DFT results

compound, space group, functional, remark, result
RhCu2Sn4, "R-3m, #166", r²SCAN, -, interband ε2 (0.5 eV) 54; interband ε2 (0.75 eV) 36; interband ε2 (1 eV) 29; interband ε2 (1.25 eV) 25; interband ε2 (1.5 eV) 23; interband ε2 (2 eV) 23
BaSr2RhO6, "P21/c, #14", HSE06, -, calculated least direct gap 1.54 eV
Na3Ce2CrS6, C2/m, r²SCAN, -, "band centre from the Fermi level (filled shells, S 3p) -3.45 eV"
Nb3Si2, "P4/mbm, #127", r²SCAN, -, reflectance (450 nm) 47 %; reflectance (550 nm) 51 %; reflectance (633 nm) 55 %; reflectance (650 nm) 55 %
Zr3CoGa3, "C2/m, #12", r²SCAN, -, formation energy -0.60 eV per atom
Sr6CaMn4O13, P21, r2SCAN+U, -, electron effective mass 18.00 electron masses
C8H18Cl2Cu2S2, "P21/c, #14", r2SCAN+rVV10, -, energy above hull 32 meV/atom; cohesive energy 4.02 eV/atom; density 2.09 g/cm³
Ag3BS3, "C2/c, #15", HSE06, -, calculated least direct gap 2.35 eV; calculated band gap with spin-orbit coupling 2.10 eV
Na4GeO4 (sodium orthogermanate), "P-1, #2", r²SCAN, -, bulk over shear modulus 1.90; longitudinal sound speed 5.72 km/s; transverse sound speed 3.18 km/s; mean sound speed 3.54 km/s; Debye temperature 444 K; minimum lattice thermal conductivity 1.2 W/(m K)
Rb2KU2O7, "Cmcm, #63", HSE06, -, calculated band gap 2.82 eV
Cs2KMn3F12, "C2/c, #15", r2SCAN+U, -, magnetic moment 0.67 μB per atom
La2Mg4FeCu, "Amm2, #38", r²SCAN, -, mean spins with what they induce (Fe) 1.93 μB
C22H20CuN4O6, "P-1, #2", r2SCAN+rVV10 shifted to the HSE06 gap, -, refractive index at 589 nm (at 44° from a) 1.64; refractive index at 589 nm (at 6° from b) 1.84; refractive index at 589 nm (at 37° from c) 1.84
PrFeGe2O7, P21/c, HSE06, 4f levels left out, calculated band gap 4.05 eV
CaLaMgAg, "F-43m, #216", r²SCAN, -, nearest neighbours (Ca–Ag) 3.34 Å; nearest neighbours (La–Mg) 3.34 Å
CaPtGe2Si, "I4mm, #107", r²SCAN, -, colour CIELAB (L*) 74; colour CIELAB (a*) 6; colour CIELAB (b*) -2; colour CIELAB (C*) 6
C4H4N2, "Pna21, #33", r2SCAN+rVV10, -, electron density of states mass 7.8 m_e; effective density of conduction states at 300 K 5.5e+20 per cm³; distance to the next conduction band 0.00 eV; hole mass 9.3 m_e; hole density of states mass 10 m_e; effective density of valence states at 300 K 8.1e+20 per cm³
MgAl2Te4, "P-42m, #111", HSE06, -, calculated least direct gap 2.38 eV; calculated band gap with spin-orbit coupling 2.12 eV; calculated least direct gap with spin-orbit coupling 2.12 eV
beta-hafnium molybdate, -, r²SCAN, -, distance to the next valence band 0.00 eV
LaNi2Ga3, "P6/mmm, #191", r²SCAN, -, interband ε2 (3 eV) 9.5; interband ε2 (5 eV) 9.7
Sc4Te3Se, Cmmm, r²SCAN, -, nearest neighbours (Sc–Se) 2.67 Å; nearest neighbours (Sc–Te) 2.90 Å
CsAgMnTe3, "P21/m, #11", r2SCAN+rVV10, -, magnetisation 0.19 T; spin polarisation at Fermi level 76 %
MgIn2Ge, P4/mmm, r²SCAN, -, volume 22.3 Å³ per atom
Cu5S4, "I-42m, #121", r²SCAN, -, permittivity at 633 nm (ε1) -1.5; permittivity at 633 nm (ε2) 0.94